{"compound": "Sn2Si6C7Ge", "space_group": "P3m1", "system": "neutral Vac_{C} center (site 7 of 7), relative to the pure elements, supercell of 48 atoms", "method": "PBEsol", "defect formation energy [eV]": 3.66}
{"compound": "Ru2Cl3Br3", "space_group": "Amm2", "system": "neutral Ru-on-Cl antisite (site 1 of 2), 32-atom cell, from the pure elements", "method": "PET-OMat-S (machine-learned potential)", "remark": "doubtful: it includes the strain energy of another functional's geometry", "defect formation energy [eV]": 4.93}
{"compound": "PbMgO2", "space_group": "P4mm", "system": "neutral Vac_{Pb} center, relative to the pure elements, supercell of 32 atoms", "method": "SevenNet-0+D3(BJ) (machine-learned potential)", "defect formation energy [eV]": 2.98}
{"compound": "MoSnS2Se2", "space_group": "P3m1", "system": "neutral Se_{Sn} center (next to 6 Se), relative to the pure elements, supercell of 36 atoms", "method": "optB88-vdW", "remark": "doubtful: it includes the strain energy of another functional's geometry", "defect formation energy [eV]": 0.25}
{"compound": "LiPd2Sb", "space_group": "Fm-3m", "system": "neutral Li-on-Sb antisite, 32-atom cell, from the pure elements", "method": "PBE", "defect formation energy [eV]": 0.53}
{"compound": "Nb4TaHfN6", "space_group": "Amm2", "system": "neutral Vac_{Nb} center (site 1 of 4), relative to the pure elements, supercell of 24 atoms", "method": "PBEsol", "defect formation energy [eV]": 3.08}
{"compound": "TiZrS4", "space_group": "P2_1/m", "system": "neutral S_{i} center, relative to the pure elements, supercell of 24 atoms", "method": "PBE", "remark": "doubtful: it includes the strain energy of another functional's geometry", "defect formation energy [eV]": 2.22}
{"compound": "B27-TiB", "system": "neutral Vac_{B} center, Ti-rich environment, 32 atoms per supercell", "method": "PBE", "defect formation energy [eV]": 1.64}
{"compound": "B2AlAsSb2", "space_group": "P3m1", "system": "neutral Vac_{Al} center, relative to the pure elements, supercell of 24 atoms", "method": "PBE", "remark": "doubtful: it includes the strain energy of another functional's geometry", "defect formation energy [eV]": 1.53}
{"compound": "TaSi2", "space_group": "P3_212", "system": "neutral O_{i} center, Ta-rich environment, 27 atoms per supercell", "method": "r²SCAN", "defect formation energy [eV]": 0.19}
{"compound": "AlSc3N4", "space_group": "Pm-3m", "system": "neutral O_{i} center, relative to the pure elements, supercell of 32 atoms", "method": "PBE", "remark": "doubtful: it includes the strain energy of another functional's geometry", "defect formation energy [eV]": 1.39}
{"compound": "AlN", "space_group": "F-43m", "system": "neutral H interstitial, 32-atom cell, N-rich", "method": "LDA", "remark": "doubtful: it includes the strain energy of another functional's geometry", "defect formation energy [eV]": 2.67}
{"compound": "VMoSeTe3", "space_group": "P3m1", "system": "neutral Va_{V} center, relative to the pure elements, supercell of 24 atoms", "method": "rev-vdW-DF2", "defect formation energy [eV]": 1.86}
{"compound": "Sn2GeSiO8", "space_group": "Cmm2", "system": "neutral Vac_{O} center (site 3 of 4), relative to the pure elements, supercell of 24 atoms", "method": "LDA", "defect formation energy [eV]": 4.47}
{"compound": "purple plague (AuAl2)", "space_group": "Fm-3m", "system": "neutral Al vacancy, 24-atom cell, Au-rich", "method": "r²SCAN", "defect formation energy [eV]": 1.10}
{"compound": "CdCaO2", "space_group": "P-4m2", "system": "neutral Ca vacancy, 32-atom cell, from the pure elements", "method": "PET-OMat-S (machine-learned potential)", "defect formation energy [eV]": 8.66}
{"compound": "Ge9Si", "space_group": "R3m", "system": "neutral H_{i} center, Si-rich environment, 40 atoms per supercell", "method": "PBEsol", "defect formation energy [eV]": 1.30}
{"compound": "Mo3WSe8", "space_group": "P-6m2", "system": "neutral Mo_{Se} center (site 1 of 4), relative to the pure elements, supercell of 36 atoms", "method": "PBE", "remark": "doubtful: it includes the strain energy of another functional's geometry", "defect formation energy [eV]": 4.72}
{"compound": "TiGeSi", "space_group": "C2/c", "system": "neutral Ge_{Ti} center, relative to the pure elements, supercell of 36 atoms", "method": "LDA", "remark": "doubtful: it includes the strain energy of another functional's geometry", "defect formation energy [eV]": 4.02}
{"compound": "Sn3Ge4Si3", "space_group": "P1", "system": "neutral Sn_{Ge} center (next to 2 Ge, 1 Si and 1 Sn), relative to the pure elements, supercell of 30 atoms", "method": "PBEsol", "defect formation energy [eV]": 0.14}
{"compound": "Al4Se3S", "space_group": "P3m1", "system": "neutral Vac_{Al} center (site 2 of 4), relative to the pure elements, supercell of 32 atoms", "method": "MACE-MPA-0+D3(BJ) (machine-learned potential)", "defect formation energy [eV]": 2.08}
{"compound": "GaAl3N4", "space_group": "Pm-3m", "system": "neutral O_{i} center, relative to the pure elements, supercell of 32 atoms", "method": "LAK", "remark": "doubtful: it includes the strain energy of another functional's geometry", "defect formation energy [eV]": 1.81}
{"compound": "Zn2SeTe", "space_group": "Cm", "system": "neutral Se-on-Te antisite, under -1.5% of biaxial strain in the (11-20) plane, 32-atom cell, from the pure elements", "method": "PBEsol", "defect formation energy [eV]": -0.68}
{"compound": "ZnCd4Se4Te", "space_group": "Cm", "system": "neutral Vac_{Se} center (site 3 of 4), relative to the pure elements, supercell of 30 atoms", "method": "PBE", "defect formation energy [eV]": 2.68}